Simulation summary

Compound & Space group & Case & experiment & Theory & Result \\
\hline
Gd2N5Ta3 & P63/mmc & - & - & r2SCAN & largest atomic moment 6.87 μB; magnetisation 1.37 T; size of the spin polarisation at Fermi level 79 %; lead of parallel spins over the best other order 4 meV per magnetic atom \\
P3V2W15 & Amm2 & no spin & - & r2SCAN & formation energy -0.2 eV/atom \\
Co2Li3O6Ru & C2/m & - & - & r2SCAN+U & volume 9 Å³/atom \\
In2S4Zn & P21/m & - & In2S4Zn (layered hexagonal): density 4.38 g/cm³ & r2SCAN+rVV10 & density 4.39 g/cm³; cohesive energy 3.58 eV/atom \\
Chevrel-phase Mo3Se4 & - & - & - & r2SCAN & formation energy -0.6 eV/atom \\
Gd2Pd3RhSn2 & P-4m2 & - & - & PBE & density 10.25 g/cm³; energy above competing phases 40 meV/atom; cohesive energy 4.60 eV/atom; states at Fermi level 0.58 per eV per atom \\
perovskite H3LiNi & - & - & - & r2SCAN & spin polarisation of a current along its best direction 0.0 %; largest altermagnetic splitting 0.00 eV; mean altermagnetic splitting 0.000 eV \\
NSbThZn & P4/nmm & - & - & HSE06 & theoretical band gap 0.5 eV \\
IrLa2O6Zn & P21/c & - & - & r2SCAN & theoretical least direct gap 0.22 eV \\
F6FeK2V & I4/mmm & - & - & r2SCAN+U & volume 14 Å³/atom \\
O3RbV & Pbcm & - & - & r2SCAN & shear modulus 14 GPa; Young's modulus 35 GPa \\
Mn3Si & Pm-3m & - & - & r2SCAN & gain of a non-collinear order over the lowest collinear one 89.3 meV per magnetic atom; gain of a non-collinear order with the crystal held 83.9 meV per magnetic atom; gain of the lowest order found, collinear or not, over the try's own 89.3 meV per magnetic atom; angle between the nearest spins that lie on no one line 106 °; net moment per magnetic atom with spins free to turn 1.21 μB; magnetisation with spins free to turn 0.82 T \\